Calculated properties

* KTaB2O6 (space group Cmc21): DFT (PBEsol) ΔH_f -2.5 eV/atom
* monoclinic Cs2Se3Ti (space group No. 12): r²SCAN+rVV10 atomic volume 38 Å3/atom
* rhombohedral As6CaHeRu6Sc4 (space group No. 160), without spin polarization: r2SCAN meta-GGA atomic volume 16 Å3/atom
* rhombohedral Al7Be2O18RbV2 (space group No. 166): r2SCAN meta-GGA compression modulus 62 GPa
* rock-salt ScSe (space group Fm-3m), (100) surface: r2SCAN meta-GGA surface energy per unit area 0.4 J/m2
* Ti9N7 (space group C2/m): r2SCAN meta-GGA compression modulus 243 GPa
* monoclinic Al4Cu4Se18Si7 (space group No. 5): r²SCAN+rVV10 density 4.21 g/cm^3, formation energy ΔE_cp relative to the most competing phases 25 meV per atom, cohesive energy (E_coh) 4.01 eV/atom
* monoclinic Be2MgO8P2 (space group No. 14): HSE06 hybrid DFT calculated min. direct gap 7.95 eV
* hexagonal Ag6GaGe (space group No. 187), slab: large: r2SCAN meta-GGA (remark: −1.51 eV on another face) energy of adsorption of HCOO (r²SCAN meta-GGA) -1.03 eV
* triclinic Ag23As7CHgO32 (space group No. 1): r2SCAN meta-GGA density 6.81 g/cm^3, formation energy ΔE_cp relative to the most competing phases 30 meV per atom, cohesive energy (E_coh) 3.62 eV/atom
* monoclinic Lu2O10Rb2Ti3 (1 0 0) (space group No. 14): r2SCAN meta-GGA surface energy per unit area 0.1 J/m2
* Sr5V3O13 (space group P-6): r²SCAN+rVV10 net magnetic moment μ 0.0 Bohr magnetons per atom